Q: What does SCAN+rVV10 give for MAX-phase V2GaC?
A: The mean density of states in a window of roughly ±0.4 eV centred on E_F is 0.560 states/eV per atom.

Q: What does r²SCAN give for P-site Sn (site 2 of 3) in In4Al2P3As3 (Pmm2) (sublattice concentration 1/6)?
A: The substitution energy E_sub is 2.2 eV.

Q: What does HSE give for Ge-site As in BaAuGe (P2_13) (sublattice concentration 1/8)?
A: The substitution energy E_sub is -0.7 eV.

Task: estimate the r2SCAN+SOC result for ZrPtIn (110) (F-43m) (11.2 Å thick layer).
Answer: mean density of states in a window of roughly ±0.2 eV centred on E_F 1.048 states/eV per atom

Task: estimate the HSE result for PdAuAg4 (C2/m) (remark: doubtful: it includes the strain energy of another functional's geometry).
Answer: ΔH_f -0.1 eV per atom

Task: estimate the rev-vdW-DF2 result for a two-dimensional structure of NbMoSe2Te2 (Cm) (N = 2 layers) (remark: doubtful).
Answer: workfunction 5.1 eV

Task: estimate the HSE result for the (11-20) surface of AlGeP (P3m1) (9.8 Å film).
Answer: theoretical band gap 0.9 eV

Q: What does GGA-PBEsol give for ScZr3O (Pm-3m)?
A: The mean density of states in a window of roughly ±0.4 eV centred on E_F is 0.969 states/eV per atom, the Hill-averaged shear modulus G_H is 64.04 GPa, the polycrystalline Young's modulus (Hill) is 164.1 GPa, the C11 is 198.3 GPa, the C12 is 88.68 GPa and the C44 is 71.06 GPa.

Q: What does PBE0 give for N-site C (site 2 of 4) in SnSi2N4 (Cc) (sublattice concentration 1/16)?
A: The theoretical largest E_g near the Fermi energy is 3.115 eV, the theoretical energy gap between occupied and unoccupied states is 3.115 eV, the total magnetic moment per cell is 1 μ_B and the maximum atom-resolved spin moment is 0.398 μ_B.

Task: estimate the r2SCAN+rVV10 result for a neutral P vacancy (site 2 of 4) in In2Ga3P4Sb (P1) (simulation box of 30 atoms).
Answer: theoretical energy gap between occupied and unoccupied states 0.000 eV

Task: estimate the r²SCAN result for the (110) surface of Sc4AgCu (P4/mmm) (4.6 Å film) (remark: doubtful).
Answer: mean density of states in a window of roughly ±0.2 eV centred on E_F 0.900 states/eV per atom and maximum atom-resolved spin moment 0.019 μ_B

Task: estimate the r²SCAN result for neutral Xe at an interstitial site in HfMoO4 (I4_1/amd) (simulation box of 24 atoms) (remark: doubtful).
Answer: largest atomic shift in the host crystal 2.402 Å